Computed values

Formula, Case, Functional, Remark, Initial-state O 1s core-level shift (CLS) from the mean O binding energy in the defect-free film [eV], Initial-state oxygen 1s core-electron binding energy minus that of the same atom without the defect [eV]
"gallium zinc oxide (amorphous, 1 Ga per 1 Zn)", "O atom (bonded to 2 Ga and 1 Zn; 2.78 Å from the defect) at an O vacancy holding two H (charge 0; as two H on metals; the missing O was bonded to 2 Ga and 1 Zn; nearest metals Ga at 1.8 Å, Ga at 1.9 Å, Zn at 2.4 Å, Zn at 2.6 Å and Ga at 3.4 Å)", r2SCAN, not checked against measurements; a learned potential made the glass; includes a lasting rearrangement of the glass; with the core hole its sign may differ, 0.11, -0.11
Ga2O3 in the amorphous state, "O atom (bonded to 3 Ga; 2.88 Å from the defect) at an O vacancy holding one H (charge -1; as H on metal; the missing O was bonded to 3 Ga; nearest metals Ga at 1.9 Å, Ga at 2.0 Å, Ga at 2.2 Å, Ga at 3.0 Å and Ga at 3.2 Å)", r2SCAN, "not checked against measurements; a learned potential made the glass; metals trap two of the electrons; without the cell's charged background, about 0.2 eV higher per unit of positive charge; with the core hole its sign may differ", 0.10, 0.21